DFT results

Calculations on BaAu2InSn [I-4m2] with optB86b-vdW yield a ΔEf of -0.59 eV per atom.

Calculations on MgZn3S3Se [R3m] with PET-OMat-S+D3(BJ) (machine-learned potential) yield a ΔEf of -0.96 eV per atom.

Calculations on Ge2N2O [Cmc21] (uniaxial strain ε = +1% along [010]) with LDA yield an energy relative to the unstrained structure of 0.503 meV per atom and a stress along the uniaxial loading direction (positive for tension) of 1.393 GPa.

With rVV10, we obtain for LuSnSbTe4 [R3m] an electron effective mass of 0.19 m_0.

Calculations on SrRhFeB2 [I-4m2] with HISS yield a computed bandgap energy of 0.00 eV.

Calculations on Zr2Hf3Ir [R-3m] with optB88-vdW yield a ΔEf of -0.39 eV per atom.

Calculations on strontiofluorite (strontium fluoride) (initial structure: fluorite) with DD-r2SCANH yield a computed bandgap energy of 12.10 eV.

Calculations on Lu2Pd2PBiO2 [P4mm] with optB88-vdW yield an electronic DOS in a window of about ±0.2 eV centered on the Fermi energy of 0.630 states/eV per atom.